Calculated properties

We ran HSE06 on monoclinic YSc4InN6 [C2/m] and found that its calculated E_gap is 1.8 eV.
We ran LDA on wurtzite gallium arsenide and found that its calculated E_gap is 0.5 eV. As measured, GaAs (phase not stated) has a band gap of 1.43 eV (low-temperature grown).